Computed values

We ran EAM (force field) on tetragonal TaMoCo₄Al₂ [P4/mmm] (-0.75% biaxial strain in the (001) plane) and found that its strain energy per atom is 0.084 meV atom⁻¹ and its avg. in-plane stress (+ = tension) is -0.115 GPa.